Calculations on ZB GaN containing 33.3% calcium and 16.7% tantalum (cation basis) (fully relaxed, single Ga₂₄Ca₁₆Ta₈N₄₈ SQS) with GGA-PBEsol (remark: not checked against measurements) yield an energy relative to the wurtzite-type (B4) structure of 46.6 meV per formula unit.

Calculations on a neutral Be atom interacting with a neutral Cu atom in vacuum (lowest-energy spin-unrestricted solution found) with scalar-relativistic MP2 (remark: unlike r2SCAN's) yield a net number of unpaired spins at a separation of 0.6 Å of 1.

With rev-vdW-DF2//r2SCAN+rVV10, we obtain for the reaction Sn* + 4 F* + HCOOH(g) → Sn vacancy + SnF3(HCOO)(g) + HF(g) at a top Sn atom (originally bonded to 6 F) on SnF₄(001) (cell area 1.65 nm²) (remark: r2SCAN+rVV10 missed its lab check on which materials etch) an overall reaction energy, normalized per atom removed of 3.10 eV.

Calculations on an In atom (neighbours O at 2.04, 2.11, 2.16, 2.16 and 2.18 Å; nearest metal Ga at 3.09 Å; 2.27 Å from the defect) at an O vacancy (charge +1; the missing O was bonded to 2 In and 2 Ga; nearest metals In at 1.8 Å, Ga at 2.0 Å, In at 2.3 Å, Ga at 2.8 Å and Ga at 3.4 Å) in a-In-Ga-O (cation ratio In:Ga = 2:1) with LAK on r2SCAN geometries (remark: not checked against measurements; a learned potential made the glass; it may ionize in a larger cell; the isotropic part lacks core polarization; this form is never the stable one in HSE06) yield an isotropic part of the ¹¹⁵In hyperfine tensor of 314 MHz, a ¹¹⁵In hyperfine coupling tensor principal component (smallest in magnitude) of 293 MHz, a ¹¹⁵In HFCC (intermediate-magnitude principal component) of 294 MHz and a principal value of A(¹¹⁵In) with the largest magnitude of 354 MHz.